Simulation summary

monoclinic Ga₂O₃, defect pair of a S substitutional on O and a S substitutional on O, charge +1, spin 1/2, on the O site with 3 Ga at a mean 1.91 Å and the O site with 3 Ga at a mean 1.91 Å, about Ci symmetry, nucleus: S with 3 Ga at 2.22 to 2.36 Å and 1 S at 2.44 Å, part of the defect and with the most spin, mean of 2 alike; PBEsol on HSE06 geometries (remark: this charge is never the stable one; the isotropic part lacks core polarization); isotropic ³³S hyperfine coupling a: 101 MHz; axial ³³S hyperfine coupling b (A∥ = a + 2b): 34.4 MHz